gaseous InCl2(NC4H8)⁻, doublet, anion of: dichloro(pyrrolidino)indium by ωB97X-D3(BJ) → indium–chlorine distance (centre to ligand) 2.454 Å, In–N distance 2.111 Å, ∠Cl–In–Cl 110 °, smallest Cl–In–N bond angle 103 °, maximum Cl-In-N angle 104 °
gaseous InCl(NMe2)⁻, singlet, anion of: chloro(dimethylamido)indium by ωB97X-D3(BJ) → In–Cl distance 2.569 Å, In–N distance 2.139 Å, ∠Cl–In–N 95 °
gaseous [InCl2(NEtMe)]2 by PBE0-D3(BJ) → d_In-Cl (central atom-ligand bond) 2.329 Å, shortest In-N distance, centre to ligand 2.195 Å, upper end of the range of central In to ligand N distances 2.199 Å, IAO charge on the central In 0.97 e, Q_Bader of the central In 1.64 e, intramolecular distance between the two central atoms 3.173 Å
gas-phase ligand-exchange reaction InF₃ + AlCl₃ → InClF₂ + AlCl₂F by ωB97X-D3(BJ) → In-Cl bond length in the first product (bond formed by the reaction) 2.27 Å, Mayer bond order of the new In-Cl bond in the first product 1.09, Hirshfeld charge of In in the first product 0.87 e, r(Al–F) for the bond formed in the second product 1.64 Å, Mayer bond index for the Al-F bond formed in the second product 1.15, q(Al) (Hirshfeld, second product) 0.64 e
gaseous InCl2(StBu) by PBE0-D3(BJ) → d_In-Cl (central atom-ligand bond) 2.313 Å, d_In-S (central atom-ligand bond) 2.347 Å, IAO charge on the central In 0.87 e, Q_Bader of the central In 1.47 e
gaseous InCl(NMe3)⁺, doublet, cation of: chloro(trimethylamine)indium by ωB97X-D3(BJ) → In–Cl distance 2.300 Å, In–N distance 2.286 Å, ∠Cl–In–N 104 °
gaseous InCl(OH2)⁻, doublet, in loosely held pieces, anion of: aquachloroindium by ωB97X-D3(BJ) → In–Cl distance 2.579 Å, In–O distance 3.764 Å
gaseous InCl2(NH2) by PBE0-D3(BJ) → d_In-Cl (central atom-ligand bond) 2.310 Å, d_In-N (central atom-ligand bond) 2.002 Å, IAO charge on the central In 1.07 e, Q_Bader of the central In 1.62 e
the reactant complex of the gas-phase protolysis InCl3 + HCOOH → In(HCOO)Cl2 + HCl, singlet by ωB97X-D3(BJ) → In-Cl internuclear distance for the bond broken in going from reactants to products 2.36 Å, Mayer bond order of the In–Cl bond broken in the reaction 0.82, H-O internuclear distance for the bond broken in going from reactants to products 1.00 Å, Mayer bond order of the H–O bond broken in the reaction 0.86, separation of the indium and oxygen atoms between which the reaction forms a bond 2.22 Å, Mayer bond order (MBO) of the In–O bond created during the reaction 0.34
gaseous InClI2, name: chlorodiiodoindium by ωB97X-D3(BJ) → In–Cl distance 2.300 Å, indium–iodine distance (centre to ligand) 2.587 Å, smallest Cl–In–I bond angle 118 °, maximum Cl-In-I angle 119 °, ∠I–In–I 123 °
gaseous InCl3, name: indium trichloride by ωB97X-D3(BJ) → indium–chlorine distance (centre to ligand) 2.283 Å, ∠Cl–In–Cl 120 °
pre-reaction complex for the gas-phase abstraction reaction InCl₃ + SiCl₃ → InCl₂ + SiCl₄, calculated as a doublet by ωB97X-D3(BJ) → In-Cl internuclear distance for the bond broken in going from reactants to products 2.33 Å, Mayer bond order of the In–Cl bond broken in the reaction 0.88, separation of the silicon and chlorine atoms between which the reaction forms a bond 3.07 Å, Mayer bond order (MBO) of the Si–Cl bond created during the reaction 0.15